| crystal | system | functional | remark | result |
|---|---|---|---|---|
| elementary step Al(N(CH₃)₂)2(EtCp)(ads) → Al(N(CH₃)₂)2(ads) + EtCp(ads) on Ni₂Al₃(101̄1) (Al termination) | - | harmonic transition-state theory on optB88-vdW//rev-vdW-DF2 | the same calculation in rev-vdW-DF2 missed its lab check on barriers | log10 of the reverse rate coefficient in s⁻¹ per surface site at 300 °C, for unit coverages of the reacting species 4.2; log10 of the reactive uptake coefficient per gas-surface collision at T = 300 °C 0.0 |
| reaction Si₃H₈* → SiH₃SiH₂* + SiH₃* on Si-terminated NbSi₂(101̄2) precovered with 7.8 CH₃O per nm² | slab cell with a surface area of 1.53 nm² | harmonic transition-state theory on r2SCAN+rVV10//rev-vdW-DF2 | the same calculation in rev-vdW-DF2 missed its lab check on clean surfaces' barriers; the surface itself rearranges; an adsorbed state may be short-lived; the layer rearranges into a higher form than its reference, and a lower one may exist; only an estimate, as no saddle converged | log10 of the reverse rate coefficient in s⁻¹ per surface site at 300 °C, for unit coverages of the reacting species 0.6 |